Sc8Fe2Au [C2/m, no. 12] | r²SCAN | Sc–Fe nearest-neighbor distance: 2.66 Å | Sc–Au nearest-neighbor distance: 2.83 Å
AuIrTe4 [P2/m, no. 10] | r2SCAN+rVV10 | G: 33.1 GPa | elastic modulus (E): 79.5 GPa | Poisson's ratio (μ): 0.20 | ρ: 9.38 g/cm^3 | incompressibility K: 38.4 GPa | Ranganathan–Ostoja-Starzewski anisotropy index: 1.3
LaCeO2S [P3m1, no. 156] | r²SCAN | average volume per atom: 19.4 Å³ per atom
Rb2NpSi3O9 [P63/m, no. 176] | HSE | calculated bandgap: 4.00 eV
Sc6O5 [C2/m, no. 12] | r²SCAN | G: 84.3 GPa | elastic modulus (E): 216 GPa | Poisson's ratio (μ): 0.28 | ρ: 4.37 g/cm^3 | incompressibility K: 166 GPa | Ranganathan–Ostoja-Starzewski anisotropy index: 0.07
HfNi5Ge [P4/mmm] | r²SCAN | DOS at the Fermi level (SOC included): 0.22 per eV per atom
Nb4Ru4Ir [I4/mmm] | r²SCAN | volume-specific absorption cross-section σ_abs/V of a small sphere in H₂O (400–700 nm): 7.9 μm²/μm³ | volume-specific absorption cross-section σ_abs/V of a small sphere in H₂O (700–1350 nm): 3.1 μm²/μm³
La2CuAu3Ge4 [P-4m2, no. 115] | r²SCAN | real part of the dielectric function at 633 nm: 0.97 | imaginary relative permittivity (2nk) at 633 nm: 20
SrMg2AuSn [I4mm, no. 107] | r²SCAN | interband ε2 at 0.5 eV: 32 | interband ε2 at 0.75 eV: 14 | interband ε2 at 1 eV: 9.8 | interband ε2 at 1.25 eV: 12 | interband ε2 at 1.5 eV: 18 | interband ε2 at 2 eV: 23
UCoH6 [R-3m, no. 166] | r²SCAN | mean Bader charge on uranium atoms: 2.04 e | mean Bader charge on cobalt atoms: 0.33 e | mean Bader charge on hydrogen atoms: -0.39 e
AgNpO4 [P21/c, no. 14] | r²SCAN | Np–O nearest-neighbor distance: 1.84 Å | Ag–O nearest-neighbor distance: 2.29 Å
Ba2ZnMoN4 [Pmmn, no. 59] | r2SCAN shifted to the HSE06 gap | refractive index for 589 nm light polarised parallel to the a-axis: 2.61 | RI at 589 nm (along b): 2.89 | refractive index along the c axis at 589 nm: 2.54